Computed values

At the B3LYP-D4/C-PCM level, the third transition state in the aqueous cleavage of the Si-O bond of SiF3-OSn(OH)3 (a cluster model of a silicate of Sn) by HF2⁻ (3 further explicit waters, etchant at 1 mol/L, associative path; at this point: Si-O forms and H transfer) shows a d(Si–O) for the bond to the leaving group of 1.716 Å, an imaginary frequency magnitude of 90 1/cm, a bond-forming Si–O distance of 2.932 Å and an angle between the forming bond and the leaving-group bond of 71 degrees.
At the B3LYP-D4/C-PCM level, the fourth transition state in the aqueous cleavage of the Si-O bond of SiF3-OZr(OH)3 (a cluster model of a silicate of Zr) by OH⁻ (3 further explicit waters, etchant at 1 mol/L, associative path; at this point: Si-O breaks) shows a d(Si–O) for the bond to the leaving group of 2.934 Å and an imaginary frequency magnitude of 89 1/cm.
At the B3LYP-D4/C-PCM level, the third transition state in the aqueous cleavage of the Si-O bond of Si(OH)2-O in the ring Si(OH)2O(SiH2O)3 (a cluster model of SiO2) by HF (3 further explicit waters, etchant at 1 mol/L, associative path; at this point: H transfer) shows a d(Si–O) for the bond to the leaving group of 1.870 Å and an imaginary frequency magnitude of 550 1/cm.
According to B3LYP-D4/C-PCM, the first transition state in the aqueous cleavage of the Si-O bond of Si(OH)3-OSO2OH (a cluster model of SiO2 in sulfuric acid) by H3PO4 with H3O⁺ (3 further explicit waters, etchant at 1 mol/L, its parts already together, associative path; at this point: Si-O forms and H transfer) has a d(Si–O) for the bond to the leaving group of 1.664 Å, an imaginary frequency magnitude of 157 1/cm, a bond-forming Si–O distance of 2.326 Å and an angle between the forming bond and the leaving-group bond of 82 degrees.
At the B3LYP-D4/C-PCM level, the second transition state in the aqueous cleavage of the Si-O bond of Si(OH)2F-OSi(OH)3 (a cluster model of SiO2) by HF (4 further explicit waters, etchant at 1 mol/L, associative path; at this point: H transfer) shows a d(Si–O) for the bond to the leaving group of 1.811 Å and an imaginary frequency magnitude of 496 1/cm.
According to B3LYP-D4/C-PCM, the second transition state in the aqueous cleavage of the Si-O bond of Si(CH3)(OH)2-OSiH3 (a low-k organosilicate cluster model) by HF (4 further explicit waters, etchant at 1 mol/L, associative path; at this point: H transfer) has a d(Si–O) for the bond to the leaving group of 1.884 Å and an imaginary frequency magnitude of 606 1/cm.
At the B3LYP-D4/C-PCM level, the SiO2 model cluster SiF3-OSiF3 at the second intermediate of its silicon–oxygen bond cleavage by H3PO4 in aqueous medium (3 further explicit waters, etchant at 1 mol/L, associative path; at this point: adduct) shows a d(Si–O) for the bond to the leaving group of 1.724 Å.
At the B3LYP-D4/C-PCM level, the third intermediate in the aqueous cleavage of the Si-O bond of SiF3-OAl(OH)2(H2O) (a cluster model of a silicate of Al) by HF2⁻ (3 further explicit waters, etchant at 1 mol/L, associative path; at this point: adduct) shows a d(Si–O) for the bond to the leaving group of 1.827 Å.
At the B3LYP-D4/C-PCM level, the first transition state in the aqueous cleavage of the Si-O bond of Si(C(CH3)3)(CH3)2-OSiH3 (a cluster model of a silylated oxide or low-k film) by F⁻ (3 further explicit waters, etchant at 1 mol/L, associative path; at this point: Si-F forms) shows a d(Si–O) for the bond to the leaving group of 1.768 Å, an imaginary frequency magnitude of 111 1/cm, a bond-forming Si–F distance of 2.294 Å and an angle between the forming bond and the leaving-group bond of 173 degrees.
According to B3LYP-D4/C-PCM, the intermediate in the aqueous cleavage of the Si-O bond of Si(OSiH3)(OH)2-OH (a cluster model of SiO2) by water (helped by H3PO4) (3 further explicit waters, etchant at 1 mol/L, associative path; at this point: adduct) has a d(Si–O) for the bond to the leaving group of 1.893 Å.
At the B3LYP-D4/C-PCM level, the first intermediate in the aqueous cleavage of the Si-O bond of Si(NH2)2(OH)-OSiH3 (a cluster model of silicon oxynitride) by HF with HCl (3 further explicit waters, etchant at 1 mol/L, its parts already together, associative path; at this point: adduct) shows a d(Si–O) for the bond to the leaving group of 1.658 Å, a d(Si–F) of the new bond of 1.711 Å and an entering group–reaction centre–leaving group bond angle of 93 degrees.
According to B3LYP-D4/C-PCM, the first transition state for cleavage of the Si–O bond in the SiO2 cluster model Si(OSiH3)F2-OSiH3 by OH⁻ in aqueous solution (no further explicit waters, etchant at 1 mol/L, associative path; at this point: Si-O forms) has a d(Si–O) for the bond to the leaving group of 1.601 Å, an imaginary frequency magnitude of 140 1/cm, a bond-forming Si–O distance of 2.869 Å and an angle between the forming bond and the leaving-group bond of 75 degrees.
According to B3LYP-D4/C-PCM, the first transition state for hydrolysis of the Si-O bond of the SiO2 cluster model Si(OSiH3)F2-OSiH3 in aqueous solution (4 further explicit waters, in pure water, associative path; at this point: Si-O forms) has a d(Si–O) for the bond to the leaving group of 1.609 Å, an imaginary frequency magnitude of 158 1/cm, a bond-forming Si–O distance of 2.338 Å and an angle between the forming bond and the leaving-group bond of 82 degrees.
At the B3LYP-D4/C-PCM level, the third transition state in the aqueous cleavage of the Si-O bond of Si(OH)-O at a corner of the cube Si8O12, whose other corners bear H (a cluster model of SiO2) by acid hydrolysis with H3O⁺ (3 further explicit waters, etchant at 1 mol/L, associative path; at this point: Si-O breaks) shows a d(Si–O) for the bond to the leaving group of 2.212 Å and an imaginary frequency magnitude of 116 1/cm.
At the B3LYP-D4/C-PCM level, the first transition state in the aqueous cleavage of the Si-O bond of Si(C6H5)(OH)2-OSiH3 (a cluster model of a low-k film or a silane's monolayer) by HF2⁻ (3 further explicit waters, etchant at 1 mol/L, associative path; at this point: Si-F forms) shows a d(Si–O) for the bond to the leaving group of 1.691 Å, an imaginary frequency magnitude of 138 1/cm, a bond-forming Si–F distance of 2.191 Å and an angle between the forming bond and the leaving-group bond of 175 degrees.
At the B3LYP-D4/C-PCM level, the first transition state in the aqueous cleavage of the Si-O bond of SiH(SiH3)2-OH (a cluster model of silicon) by water (helped by H3PO4) (3 further explicit waters, etchant at 1 mol/L, associative path; at this point: Si-O forms and H transfer) shows a d(Si–O) for the bond to the leaving group of 1.776 Å, an imaginary frequency magnitude of 366 1/cm, a bond-forming Si–O distance of 2.522 Å and an angle between the forming bond and the leaving-group bond of 168 degrees.